DFT results

HSE predicts that orthorhombic Al2GaBNP3 (Amm2, orthorhombic) (remark: doubtful: it includes the strain energy of another functional's geometry) has a mixing enthalpy with respect to Amm2 Ga3BNP3 and Amm2 Al3BNP3 of 20.38 meV/atom.